First-principles data

Formula; Symmetry; Case; Method; Remark; Formation energy [eV]
CaTiIr2Ge; I-4m2; neutral Ir vacancy, 25-atom supercell, referenced to the pure elements; PET-OMAD-S (machine-learned potential); -; 2.3
RhSn4; C2/m; neutral Rh vacancy, supercell size: 30 atoms, chemical potential limit: Rh-rich; DFT (r2SCAN); -; 2.0
BaPt2CuGa4; R-3m; neutral Pt on the Ga site (10-fold site), 32-atom supercell, referenced to the pure elements; vdW-DF2; doubtful: it includes the strain energy of another functional's geometry; -0.3
ordered GaP0.8Sb0.2; Cm; neutral Sb on the P site (site 4 of 4), 30-atom supercell, referenced to the pure elements; DFT-PBEsol; -; 0.8